DFT results

formula  case  functional  remark  result
an O vacancy near the interface of amorphous Al2O3 on amorphous In3GaZn2O8  2.1 Å into the amorphous Al2O3 from interface 2, at a site bonded to 2 Al  HSE06  one site in one model; one charge is only metastable; this method missed its lab check  thermodynamic transition level ε(+1/0) relative to the valence band maximum of amorphous In₃GaZn₂O₈ 2.42 eV; E_CBM(a-In₃GaZn₂O₈) − ε(+1/0) -0.16 eV; thermodynamic transition level ε(+1/0) relative to the valence band maximum of amorphous Al₂O₃ 2.83 eV; E_CBM(a-Al₂O₃) − ε(+1/0) 2.61 eV
oxygen vacancy with incorporated sulfur near the interface between amorphous HfO₂ and the amorphous In₃GaZn₂O₈ beneath it  depth in a-HfO₂ = 0.1 Å, relative to interface 1  HISS  one site in one model; includes a wider rearrangement of the stack; the same calculation in HSE06 missed its lab check  thermodynamic transition level ε(+4/+2) relative to the valence band maximum of amorphous In₃GaZn₂O₈ 1.97 eV; thermodynamic transition level ε(+2/0) relative to the valence band maximum of amorphous In₃GaZn₂O₈ 2.08 eV